First-principles data

We ran HSE06 ΔSCF on r2SCAN+rVV10 geometries on a C atom (in a molecule with no bond to the surface; bonded to 3 H and C) of intact adsorbed (1,5-cyclooctadiene)(ethylcyclopentadienyl)iridium on α-cristobalite SiO2(101) surface with 4.9 single silanol groups per nm² (coverage = 0.61/nm2) (remark: not checked against measurements) and found that its core-level C 1s binding-energy shift (relative to C bonded to 3 H and C in gaseous Ir(EtCp)(cod)) is 0.10 eV.
When an In atom (bonded to 6 O; 2.79 Å from the defect) at interstitial H (charge +1; as a hydroxyl; nearest metals In at 2.3 Å, In at 2.5 Å, In at 2.6 Å, Zn at 2.7 Å and In at 2.8 Å) in a-In–Ga–Zn–O with cation ratio In:Ga:Zn = 3:2:1 is calculated with r²SCAN (remark: such values missed their lab check, which had only other elements; a learned potential made the glass), the ¹¹⁵In quadrupolar coupling constant C_Q is 228 MHz and the electric field gradient asymmetry parameter is 0.44.
When Mg on Ti's site next to a vacancy of O in tetragonal SrTiO3 [I4/mcm] (charge +1, spin 1/2, on the O site with 4 Sr and 2 Ti at a mean 2.49 Å, about C1 symmetry, nucleus: Ti with 5 O at 1.76 to 1.95 Å, 1.94 Å from the atom with the most spin) is calculated with HSE (remark: this charge is never the stable one; some of the distortion may be the host's own), the ⁴⁷Ti hyperfine matrix eigenvalue with the smallest absolute value is 5.41 MHz, the principal titanium-47 hyperfine parameter of intermediate magnitude is 5.73 MHz, the principal titanium-47 hyperfine parameter of greatest magnitude is 5.81 MHz and the core-polarization contribution to the ⁴⁷Ti isotropic hyperfine coupling is -1.89 MHz.
We ran rev-vdW-DF2 on an ordered monolayer of the aminosilane C10H12F5NSi (O-H* + R-SiMe2(NMe2) → O-SiMe2R* + HNMe2, R = pentafluorophenyl) on 4H-SiC(0001), with one OH on each top Si atom (3.05 molecules/nm², 2 per cell) (remark: this kind of calculation missed its lab check; on the hexagonally stacked one of this polytype's two terraces) and found that its film thickness from the topmost atom of the uncoated substrate to the topmost atom of the monolayer, ignoring hydrogen is 6.9 Å.
When the Nb(Zr)–V(O) pair in monoclinic ZrO2 [P21/c] (charge +2, spin 1/2, on the O site with 3 Zr at a mean 2.09 Å, about C1 symmetry, nucleus: O with 1 Nb at 1.93 Å and 2 Zr at 2.18 to 2.24 Å, 1.93 Å from the atom with the most spin) is calculated with PBEsol on HSE06 geometries, the isotropic hyperfine interaction with the oxygen-17 nucleus is 2.10 MHz, the axial component of the ¹⁷O hyperfine tensor, (A∥ − A_iso)/2 is -2.73 MHz and the net unpaired spin inside the atomic Voronoi polyhedron is 0.021 electrons.
When an m-Hf0.5Zr0.5O2 (-111) slab in vacuum (P21/c, 6 cation layers) (Hf and Zr in alternate planes, with 2 H2O taken up on each face, doped with 2 N for O and 1 O vacancy per 44 Å² cell, dopants in the outermost cation layer at the face with the higher vacuum level before doping) is calculated with r2SCAN on r2SCAN+rVV10 geometries (remark: not checked against measurements; sensitive to the arrangement of H), the doping-induced change in the vacuum-level step (face with the higher undoped vacuum level minus face with the lower) is -0.85 eV.
When Sc at the Σ3 (112)[1-10] twin (coherent, symmetric tilt) in bcc Mo (substitutional (Mo replaced), solute loading 1.37 atoms per nm²) is calculated with r2SCAN + Landauer transport (remark: this method missed its lab check on pure metals' clean boundaries; the solute hardly binds there; the solute's site lies off the boundary plane; may not be converged), the ΔγGB (specific resistance change from the clean GB) is 0.102 fΩ m², the RA is 0.763 fΩ m², the mean electron reflection probability is 47.8 % and the Landauer conductance per unit area is 0.6267 ×10¹⁵ S/m².
We ran HSE06 on r2SCAN geometries on an O atom (bonded to 2 Ga and 1 Zn; 2.78 Å from the defect) at interstitial H (charge -1; as H on metal; nearest metals Ga at 1.6 Å, Zn at 1.7 Å, Zn at 2.8 Å, Ga at 3.1 Å and Zn at 3.4 Å) in amorphous Ga-Zn mixed oxide with a molar Ga-to-Zn ratio of 1:2 (remark: such values missed their lab check; a learned potential made the glass; usually not the lowest form at this charge; includes a lasting rearrangement of the glass) and found that its electric quadrupole coupling constant C_Q of the O-17 nucleus is 5.33 MHz.
We ran r2SCAN+rVV10 on the reaction Ga(NMe2)* + F* + HNMe2(g) → Ga(NMe2)2* + HF(g) at a top Ga atom (originally bonded to 6 F) on hexacoordinate site on the (01-12) face of GaF3 (2.01 nm² surface cell) (remark: not checked against measurements; a state may be metastable) and found that its reaction energy ΔE for taking up the ligand is 0.41 eV.
When the dissociation of adsorbed CH3CH(CH3)OH into adsorbed CH3CH(CH3)O and H on the Rh(111) surface precovered with 1.9 MeCp ligands per nm² (surface cell area 1.57 nm²) is calculated with harmonic transition-state theory on optB88-vdW//rev-vdW-DF2 (remark: the same calculation in rev-vdW-DF2 missed its lab check on clean surfaces' barriers; any barrier to entering the layer is left out; may be too fast, as any rise to the separated fragments isn't counted), the base-10 logarithm of the reaction probability per incident gas molecule at 300 °C, if not blocked by the layer is -0.9.
We ran r²SCAN on an ordered alloy with Re on 1 of 16 Ru sites in Ru [P63/mmc] (charge-neutral Ru15Re cell with P-6m2 symmetry, under [0001] uniaxial tensile stress, remaining stresses zero) and found that its deformation energy ΔE at 1% strain in tension is 2.4 meV per atom, its deformation energy ΔE at 2.5% strain in tension is 14.8 meV per atom, its deformation energy ΔE at 5% strain in tension is 56.9 meV per atom, its deformation energy ΔE at 7.5% strain in tension is 122.1 meV per atom, its deformation energy ΔE at 8.8% strain in tension is 161.9 meV per atom and its deformation energy ΔE at 10% strain in tension is 205.8 meV per atom.
When an ordered monolayer of the phosphonic acid C11H23O3P (R-PO(OH)2 → RPO3H* + H*, R = undec-10-enyl, H* on a surface anion) on pristine m-HfO2(001) (3.79 molecules/nm², 1 per cell) is calculated with rev-vdW-DF2 (remark: this kind of calculation missed its lab check; includes a rearrangement of the surface), the film thickness from the topmost atom of the uncoated substrate to the topmost atom of the monolayer, ignoring hydrogen is 10.9 Å.